Simulation summary

With r2SCAN, we obtain for polar orthorhombic (space group No. 29) Hf0.5Zr0.5O2 co-substituted with Al (6.25% of cation sites) and Sc (6.25% of cation sites) plus compensating O-site vacancies (3.12% of O sites) (stress-free, one quasi-random Hf14Zr14Al2Sc2O62 cell, single domain, axis 1 the long one and 3 along the polarization as counted from fluorite) (remark: not checked against measurements; a more distorted form of the stress-free polar phase is lower) a piezoelectric constant e33 of -1.68 C/m2, a piezoelectric constant e31 of -1.79 C/m2, a piezoelectric constant e32 of -2.03 C/m2, a piezoelectric constant e15 of -0.32 C/m2 and a piezoelectric constant e24 of 0.95 C/m2.